Crystal & Case & Method & Remark & Segregation energy from its most stable site in bulk Mo (negative if bound) [eV] \\
\hline
asymmetric Σ51 (1 $\bar{4}$ 0)/($\bar{1}$0 $\bar{2}$ 7) grain boundary (48.9°) in bcc Mo with an interstitial O atom & stability rank 63 (of 121 sites, from the most stable down) by ML interatomic potential, 0.81 solute atoms per nm² of area & RPBE & not checked against measurements & -1.65 \\